Computed values

Within transition-state theory on HSE06-D3(BJ)//r²SCAN+rVV10, the reaction O-H* + MoCl5 → O-MoCl4* + HCl at a full inhibitor layer of benzotriazole (bound by benzotriazole + OH* → C6H4N3* + H2O; 2.1 per nm²) on a-SiO2 (4.1 OH/nm²) (1.45 nm² cell, gas at 10 Pa) (remark: not checked against measurements; one patch of a glass that a learned potential made; the slab has a lower form; with estimated vibrations) is found to have an Arrhenius activation energy for reaction from the adsorbed state (400 °C) of 1.06 eV, a base-10 logarithm of the unimolecular rate constant from the adsorbed state in s⁻¹ at 400 °C of 5.2, a log10 of the back-reaction rate constant in s⁻¹ at 400 °C of 9.4 and a log10 of the reactive sticking probability at 400 °C of -4.7.
Within transition-state theory on HSE06-D3(BJ)//r²SCAN+rVV10, the reaction Mo(MeCp)(CO)2(NO) → Mo(MeCp)(CO)(NO)* + CO (Mo(MeCp)(CO)2(NO) = dicarbonyl(methylcyclopentadienyl)(nitrosyl)molybdenum) on amorphous Si3N4 with 4.3 NH2 and 4.3 NH per 100 Å² of surface (1.16 nm² cell, gas at 10 Pa) (remark: r2SCAN+rVV10 missed its lab check on sticking probabilities; its edge-sharing tetrahedra may be unusually reactive; one patch of a glass that a learned potential made; the slab has a lower form) is found to have an Arrhenius activation energy for reaction from the adsorbed state (250 °C) of 1.26 eV, a base-10 logarithm of the unimolecular rate constant from the adsorbed state in s⁻¹ at 250 °C of 0.4, a log10 of the back-reaction rate constant in s⁻¹ at 250 °C of 6.1 and a log10 of the reactive sticking probability at 250 °C of -9.1.
The reaction F* + HfCl4 → Cl* + HfFCl3 on F-terminated TiN(111) (a full F monolayer on the sites of the next N layer) (0.93 nm² cell, gas at 10 Pa) was studied in transition-state theory on r²SCAN+rVV10 (remark: this method missed its lab check on sticking probabilities), where its Arrhenius activation energy for reaction from the adsorbed state (250 °C) equals 0.89 eV, its log10 of the prefactor of the reaction from the adsorbed state in s⁻¹ at 250 °C equals 11.8, its base-10 logarithm of the unimolecular rate constant from the adsorbed state in s⁻¹ at 250 °C equals 3.2, its log10 of the back-reaction rate constant in s⁻¹ at 250 °C equals 0.4 and its log10 of the reactive sticking probability at 250 °C equals -9.8.
The reaction RuCp2 → C10H9Ru* + H* (by C-H scission; RuCp2 = bis(cyclopentadienyl)ruthenium) at a full inhibitor layer of butylphosphonic acid (bound by BuPO3H2 → PC4H10O3* + ½ H2; 5.7 per nm²), less one molecule per cell, on bare Ru(0001) surface (1.57 nm² cell, gas at 10 Pa) was studied in transition-state theory on optB88-vdW//r²SCAN+rVV10 (remark: not checked against measurements; an unconfirmed saddle; the reference layer relaxed to a lower form; the top may be a constrained point on the way into the layer; with estimated vibrations), where its Arrhenius activation energy for reaction from the adsorbed state (250 °C) equals 1.79 eV, its base-10 logarithm of the unimolecular rate constant from the adsorbed state in s⁻¹ at 250 °C equals -5.2, its log10 of the back-reaction rate constant in s⁻¹ at 250 °C equals 10.4 and its log10 of the reactive sticking probability at 250 °C equals -16.3.
Within transition-state theory on rev-vdW-DF2//r²SCAN+rVV10, the reaction Hf(MeCp)2Me(OMe) → C14H19HfO* + H* (by C-H scission; Hf(MeCp)2Me(OMe) = methoxo(methyl)bis(methylcyclopentadienyl)hafnium) at a full inhibitor layer of aniline (bound by aniline → C6H6N* + ½ H2; 2.0 per nm²) on bare W(110) (1.48 nm² cell, gas at 10 Pa) (remark: not checked against measurements; with estimated vibrations) is found to have an Arrhenius activation energy for reaction from the adsorbed state (250 °C) of 0.53 eV, a base-10 logarithm of the unimolecular rate constant from the adsorbed state in s⁻¹ at 250 °C of 5.6, a log10 of the back-reaction rate constant in s⁻¹ at 250 °C of 6.4 and a log10 of the reactive sticking probability at 250 °C of -5.3.
The reaction O-H* + HfCp(NMe2)3 → O-Hf(C5H5)(NMe2)2* + HNMe2 (HfCp(NMe2)3 = (cyclopentadienyl)tris(dimethylamido)hafnium) at a full inhibitor layer of benzenethiol (bound by PhSH + OH* → C6H5S* + H2O; 4.2 per nm²), less one molecule per cell, on a-HfO2 (6.7 OH/nm²) (1.19 nm² cell, gas at 10 Pa) was studied in transition-state theory on optB88-vdW//r²SCAN+rVV10 (remark: not checked against measurements; a surface atom is drawn up, over an unknown barrier; from a constrained structure, not a true saddle; one patch of a glass that a learned potential made; the true top may be higher; with estimated vibrations), where its Arrhenius activation energy for reaction from the adsorbed state (250 °C) equals 0.90 eV, its base-10 logarithm of the unimolecular rate constant from the adsorbed state in s⁻¹ at 250 °C equals -0.6, its log10 of the back-reaction rate constant in s⁻¹ at 250 °C equals 7.6 and its log10 of the reactive sticking probability at 250 °C equals -9.5.
The reaction MoO2Cl2 → MoO2Cl* + Cl* at a full inhibitor layer of aniline (bound by aniline → C6H6N* + ½ H2; 2.6 per nm²), less one molecule per cell, on bare Mo(110) surface (1.54 nm² cell, gas at 10 Pa) was studied in transition-state theory on r²SCAN+rVV10 (remark: not checked against measurements; with estimated vibrations), where its Arrhenius activation energy for reaction from the adsorbed state (400 °C) equals 0.17 eV, its log10 of the prefactor of the reaction from the adsorbed state in s⁻¹ at 400 °C equals 13.2, its base-10 logarithm of the unimolecular rate constant from the adsorbed state in s⁻¹ at 400 °C equals 11.9, its log10 of the back-reaction rate constant in s⁻¹ at 400 °C equals 12.2 and its log10 of the forward turnover frequency in s⁻¹ at 400 °C, neglecting the reverse reaction equals 4.2.
The reaction [C2H5O]* + Mo(PhEt)2 → [C2H5O]Mo(PhEt)* + PhEt (Mo(PhEt)2 = bis(ethylbenzene)molybdenum) at a full inhibitor layer of ethanol (bound by EtOH + OH* → C2H5O* + H2O; 5.4 per nm²), less one molecule per cell, on a-Al2O3 (7.2 OH/nm²) (1.11 nm² cell, gas at 10 Pa) was studied in transition-state theory on optB88-vdW//r²SCAN+rVV10 (remark: not checked against measurements; crowded by its periodic images; from a constrained structure, not a true saddle; one patch of a glass that a learned potential made; the slab has a lower form; the top may be a constrained point on the way into the layer; with estimated vibrations), where its Arrhenius activation energy for reaction from the adsorbed state (250 °C) equals 3.04 eV and its base-10 logarithm of the unimolecular rate constant from the adsorbed state in s⁻¹ at 250 °C equals -17.1.
The reaction Hf(OiPr)4 → C12H27HfO4* + H* (by C-H scission; Hf(OiPr)4 = tetraisopropoxohafnium) at a full inhibitor layer of aniline (bound by aniline → C6H6N* + ½ H2; 5.4 per nm²) on bare Cu(111) (1.48 nm² cell, gas at 10 Pa) was studied in transition-state theory on rev-vdW-DF2//r²SCAN+rVV10 (remark: not checked against measurements; a higher saddle may lie on the way; a surface atom is drawn up, over an unknown barrier; an unconfirmed saddle; the inhibitors move aside, over an unknown barrier; with estimated vibrations), where its Arrhenius activation energy for reaction from the adsorbed state (250 °C) equals 2.42 eV, its base-10 logarithm of the unimolecular rate constant from the adsorbed state in s⁻¹ at 250 °C equals -11.4, its log10 of the back-reaction rate constant in s⁻¹ at 250 °C equals 8.3 and its log10 of the reactive sticking probability at 250 °C equals -25.3.
Within transition-state theory on optB88-vdW//r²SCAN+rVV10, the reaction WF6 → WF5* + F* on bare Co(0001) surface (0.84 nm² cell, gas at 10 Pa) (remark: r2SCAN+rVV10 missed its lab check on sticking probabilities; a higher saddle may lie on the way) is found to have an Arrhenius activation energy for reaction from the adsorbed state (250 °C) of 0.03 eV, a base-10 logarithm of the unimolecular rate constant from the adsorbed state in s⁻¹ at 250 °C of 12.5, a log10 of the back-reaction rate constant in s⁻¹ at 250 °C of 9.5 and a log10 of the forward turnover frequency in s⁻¹ at 250 °C, neglecting the reverse reaction of 2.0.